evGW0@PBEsol run on orthorhombic BiF₃ (Cmcm) finished: onset of strong absorption (10 per μm) = 7.724 eV, extinction coefficient at 589 nm = 0.000
PET-OMAD-S (machine-learned potential) run on trigonal Li₂V₂Se₃S (P3m1) (remark: without LO-TO splitting) finished: top optical phonon = 406 cm⁻¹
r2SCAN+D4 run on Li12As2BiP (Imm2) finished: mean electron mass = 0.30 electron masses
DFT (PBEsol) run on monoclinic PdCo₃SiGe₃ (Cm), biaxially strained by -2.4% in the (100) plane finished: density of states within about 0.2 eV of the Fermi level = 0.490 states/eV per atom, energy relative to the unstrained cell = 10.43 meV/atom, mean in-plane stress, positive in tension = -5.471 GPa
HSE06+D3 run on cubic GeF₄ (I4̄3m), at 3 GPa finished: onset of strong absorption (10 per μm) = 8.351 eV, reflectance at 589 nm = 2.493 %, refractive index at 589 nm = 1.375, extinction coefficient at 589 nm = 0.000, refractive index at 193 nm = 1.454, extinction coefficient at 193 nm = 0.000
MS-PBEl run on D022 VPt3 (I4/mmm), +2.4% biaxial strain in the (001) plane finished: density of states within about 0.2 eV of the Fermi level = 0.898 states/eV per atom, mean Fermi velocity = 3.279 10⁵ m/s, spin polarisation near the Fermi level = 43.81 %, largest spin moment on one atom = 1.179 μB [measured: unstrained VPt3 (phase not stated): ordered moment = 1 μB (for V, 1.7 K, atomically ordered)]
SCAN+rVV10 run on KAgMnCl6 (P312) (remark: doubtful) finished: hole mass (harmonic mean over directions) = 4.287 m_e
r2SCAN meta-GGA run on CdSn5Te6 (C2/m) finished: lattice constant a = 7.737 Å, lattice constant b = 13.41 Å, lattice constant c = 7.745 Å, density = 6.448 g/cm³, mean distance to the nearest neighbour = 3.123 Å, β of the conventional cell = 109.4 °